HSE06 on r2SCAN+rVV10 geometries predicts that Ti-site co-substituted α-PbO2-type TiO2 (3 P + 1 Li, 16-f.u. cell) (lowest in energy of the arrangements tried, cell shape and volume relaxed) (remark: the same calculation in r2SCAN+rVV10 missed its lab check; the rutile cell can't hold a distortion that may lower it; the α-PbO2-type cell is partly reconstructed; these methods wrongly put other TiO2 phases below rutile; the α-PbO2-type cell's phonons weren't tested) has a total-energy difference (this phase minus rutile) of 3.8 meV per formula unit. r2SCAN+rVV10 predicts that the reaction Si-O + HBr → Si-Br + H-O of one molecule with one Si-O bond in a-SiO2 with OH:Si = 1:6 (Si36O75H6 cell) (initial adsorbate-free structure, one representative bond, r = 1.59 Å, attacked atom Si (neighbors O ×4), leaving atom O (neighbors Si ×2, bond angle 172°)) (remark: the glass is a bond-switching model) has a QTAIM charge of the attacked Si center of 3.27 e and a Bader charge on the leaving O atom of -1.64 e. r2SCAN-D4//ωB97X-D3(BJ) gives the gas-phase ligand exchange Cu(dmap)2 + Al(CH3)2Cl → Cu(dmap)Cl + Al(dmap)(CH3)2 (dmap: 1-dimethylamino-2-propoxide) (remark: not checked against measurements; the saddle lies below the separated products) a H(TS) − H(separated reactants) at 298 K on the doublet (S = 1/2) surface of -93.2 kJ mol⁻¹. ωB97M-V/SMD//B3LYP-D4 predicts that Ge–Ge bond scission in Ge(GeH3)3-GeH3 (Ge cluster model) by aqueous HF2⁻ in the presence of NH4⁺ (1 M pre-complexed etchant, +3 explicit H2O, direct reaction, no adduct formed) (remark: this method missed its lab check; ωB97M-V's barriers for Ge and SiGe are far above those from measured etch rates) has an in vacuo electronic energy contribution to the free energy of activation at 25 °C of 122.2 kJ mol⁻¹, a ΔΔG‡_solv (continuum model, 25 °C) of -9.8 kJ mol⁻¹, a ΔZPE term of the free-energy barrier ΔG‡ at 25 °C of 1.3 kJ mol⁻¹, a thermal enthalpy component of the free energy barrier at 25 °C of 3.3 kJ mol⁻¹ and an activation entropy term −TΔS‡ at 25 °C of 50.0 kJ mol⁻¹.